Q: What does r2SCAN+rVV10 give for BaZnGeSe4 in Ama2 (at T = 300 K)?
A: The median group velocity of heat-carrying phonons along the direction of highest thermal conductivity is 1.4 km s⁻¹ and the median τ_ph (heat carriers, highest-κ direction) is 14 ps.